Simulation summary

an O vacancy near the interface of amorphous Al2O3 on amorphous SiO2, 1.2 Å into the amorphous Al2O3 from interface 1, at a site bonded to 3 Al by TASK (remark: one site in one model; a metastable level in HSE06; the same calculation in HSE06 missed its lab check) => E(+1/0) − E$_{V}$, with E$_{V}$ of amorphous Al$_{2}$O$_{3}$ 2.91 eV